Task: estimate the DFT (PBEsol) result for randomly placed Pd atoms on Si sites in Pd2Si [P-62m] (5.8 per 100 lattice sites, or 17% of the Si sites) (remark: many defects may have changed form on relaxing).
Answer: N(E_F) 0.39 states/(eV atom)